DFT results

## Co(VO)2(PO4)2 [P21/c]
r2SCAN+U results
phonon cutoff frequency: 1218 1/cm
highest LO phonon frequency at Γ: 1218 1/cm
⟨ωph⟩: 481 1/cm
first-moment Debye temperature: 923 K
largest gap in the phonon spectrum: 149 1/cm
zero-point energy: 89.5 meV/atom